Computed values

When P on F's site in rutile MgF2 (space group P42/mnm) is calculated with HSE06 hybrid DFT, the P–F nearest-neighbour bond length for charge +1 is 1.74 Å, the off-centre displacement of the P atom at charge +1 is 0.85 Å, the P–Mg nearest-neighbour bond length for charge 0 is 2.28 Å, the off-centre displacement of the P atom at charge 0 is 0.18 Å, the P–Mg nearest-neighbour bond length for charge -1 is 2.26 Å and the off-centre displacement of the P atom at charge -1 is 0.32 Å.